DFT results

- Sc2Mn3Ru (C2/m): r2SCAN nearest neighbours (Mn–Mn) 2.52 Å, nearest neighbours (Mn–Ru) 2.61 Å, nearest neighbours (Sc–Ru) 2.88 Å
- Na3S6UV2 (#12): r2SCAN shifted to the HSE06 gap refractive index at 589 nm (at 14° from c) 2.44, refractive index at 589 nm (at 32° from a) 2.97, refractive index at 589 nm (along b) 3.33